First-principles data

At the DFT-LDA level, BN (space group Fmm2) shows a calculated energy band gap of 3.21 eV. Experimentally, BN (hexagonal, P63/mmc) has a band gap of 5.96 eV (quasi-direct).